r2SCAN+rVV10 gives KNa2NpCl6 [R3, rhombohedral] a V/N of 28.2 Å³/atom.
r2SCAN gives Mg9Si5 [R32, rhombohedral] a V/N of 19.4 Å³/atom.